Calculations on lakargiite (CaZrO3) (gap: G0W0) with the Bethe-Salpeter equation (on r2SCAN's bands, from G0W0's gap) yield a calculated energy of the lowest optically active exciton (with Eg from G0W0) of 5.75 eV.